{"compound": "ScCo", "space_group": "Pm-3m", "method": "r2SCAN+rVV10", "largest atomic spin magnetic moment [μ_B]": 1.011}
{"compound": "HfPt3Se8", "space_group": "C2/m", "system": "isolated sheet, thickness 1 layer", "method": "HSE06+D3", "conduction band minimum below the vacuum level [eV]": 4.43}
{"compound": "NbAu2", "space_group": "P6/mmm", "system": "chromium dopant on a niobium site (Cr_Nb), 1/9 substitution", "method": "SevenNet-0 (machine-learned potential)", "substitution energy E_sub [eV]": 0.48}
{"compound": "Mg6CrMnO8", "space_group": "P4/mmm", "method": "r2SCAN+rVV10", "average DOS within approximately ±0.4 eV of the Fermi level [states/eV per atom]": 0.091, "spin polarisation near the Fermi level [%]": 20.12, "largest atomic spin magnetic moment [μ_B]": 4.313}